* h-TiAl2, -3% biaxial strain in the (100) plane: HSE06 hybrid DFT density of states within about 0.2 eV of the Fermi level 0.288 states/eV per atom, energy relative to the unstrained cell 23.19 meV/atom, mean in-plane stress, positive in tension -8.420 GPa
* TaNbCo3Cu (R3m), +3% biaxial strain in the (0001) plane, other dimensions held: HSE06 hybrid DFT density of states within about 0.2 eV of the Fermi level 0.424 states/eV per atom, energy relative to the unstrained cell 33.81 meV/atom, mean in-plane stress, positive in tension 13.18 GPa
* BaPtGa (P-6m2): DFT-LDA density of states within about 0.2 eV of the Fermi level 0.717 states/eV per atom, mean Fermi velocity 4.487 10⁵ m/s
* Mo4Se3 (R-3m, no. 166), on the lattice of Bi4Se3: r²SCAN+rVV10 density of states within about 0.2 eV of the Fermi level 0.387 states/eV per atom, spin polarisation near the Fermi level 56.26 %, largest spin moment on one atom 2.705 μB
* Ca3GaN (Pm-3m, no. 221): AM05 density of states within about 0.2 eV of the Fermi level 0.724 states/eV per atom
* Y4Au3Cd (P4/mmm, no. 123), on the lattice of Y4Au3Zn: vdW-DF3-opt1 density of states within about 0.2 eV of the Fermi level 0.699 states/eV per atom
* τ-MnAl (P4/mmm), -2.4% biaxial strain in the (110) plane: HSE03 density of states within about 0.2 eV of the Fermi level 0.383 states/eV per atom, spin polarisation near the Fermi level -49.38 %, largest spin moment on one atom 3.846 μB [experiment: unstrained MnAl (τ, P4/mmm): ordered moment = 1.94 μB (for Mn)]
* ZrNbMo2Ge2 (P4mm, no. 99): DFT-LDA density of states within about 0.2 eV of the Fermi level 0.623 states/eV per atom
* MgAgZn2 (Cmmm, no. 65): PBEsol+D3(BJ) density of states within about 0.2 eV of the Fermi level 0.292 states/eV per atom, mean Fermi velocity 10.59 10⁵ m/s
* NbGa (Cmcm, no. 63): r2SCAN meta-GGA (remark: doubtful: the average over energy may be far from the value at the Fermi level itself, and can even change the other way) density of states within about 0.2 eV of the Fermi level 0.247 states/eV per atom
* HfZnCuAl (F-43m, no. 216): HISS (remark: doubtful) density of states within about 0.2 eV of the Fermi level 0.261 states/eV per atom, mean Fermi velocity 6.671 10⁵ m/s
* Sr2Pd3 (Immm, no. 71): HSE06 hybrid DFT density of states within about 0.2 eV of the Fermi level 0.281 states/eV per atom
* MoCu4 (I4/m, no. 87), on the lattice of MoNi4: r2SCAN meta-GGA density of states within about 0.2 eV of the Fermi level 0.852 states/eV per atom, Drude plasma energy (mean over directions) 3.493 eV, Drude plasma energy (in the basal plane) 3.280 eV, Drude plasma energy (along c) 3.884 eV, resistivity times mean free path, ρλ (mean over directions) 11.83 10⁻¹⁶ Ω m², resistivity times mean free path, ρλ (in the basal plane) 12.90 10⁻¹⁶ Ω m²
* TiCuAl2 (Fm-3m): HISS density of states within about 0.2 eV of the Fermi level 0.555 states/eV per atom, mean Fermi velocity 3.969 10⁵ m/s
* In3Ga2N4As (R3m, no. 160), +0.75% uniaxial strain along [0001]: MS-B86bl density of states within about 0.2 eV of the Fermi level 0.046 states/eV per atom
* Zr2AgIn (Cmmm, no. 65): DFT (PBEsol) density of states within about 0.2 eV of the Fermi level 0.869 states/eV per atom, mean Fermi velocity 4.469 10⁵ m/s, shear modulus (Hill average) 44.26 GPa, Young's modulus (Hill average) 117.2 GPa, Drude plasma energy (mean over directions) 5.434 eV, resistivity times mean free path, ρλ (mean over directions) 8.876 10⁻¹⁶ Ω m²
* Hf2TiSe3Te3 (P3m1, no. 156), at 1 GPa: r²SCAN+D3(BJ) density of states within about 0.2 eV of the Fermi level 0.233 states/eV per atom
* AgCuCl6 (R-3, no. 148): r2SCAN meta-GGA density of states within about 0.2 eV of the Fermi level 0.746 states/eV per atom
* TaNi5 (P-62m, no. 189): HSE06 hybrid DFT density of states within about 0.2 eV of the Fermi level 0.524 states/eV per atom
* eta-AuSn4 (Ccce, no. 68): BEEF-vdW density of states within about 0.2 eV of the Fermi level 0.504 states/eV per atom
* Nb3Te2 (I4/mmm, no. 139): HSE06+D3(BJ) density of states within about 0.2 eV of the Fermi level 0.411 states/eV per atom, shear modulus (Hill average) 57.83 GPa, Young's modulus (Hill average) 145.1 GPa, elastic constant C11 272.0 GPa, elastic constant C12 90.42 GPa, elastic constant C13 37.89 GPa
* TiSnS2Te2 (P3m1, no. 156), on the lattice of ZrSnS2Te2: mBEEF density of states within about 0.2 eV of the Fermi level 0.169 states/eV per atom
* TiIrCoIn (F-43m, no. 216), on the lattice of ScIrCoIn: optB88-vdW+SOC density of states within about 0.2 eV of the Fermi level 0.441 states/eV per atom, largest spin moment on one atom 1.042 μB, largest orbital moment on one atom, in size 0.019 μB
* β-Sn (I41/amd), +2.4% biaxial strain in the (100) plane: HSEsol density of states within about 0.2 eV of the Fermi level 0.421 states/eV per atom, mean Fermi velocity 14.04 10⁵ m/s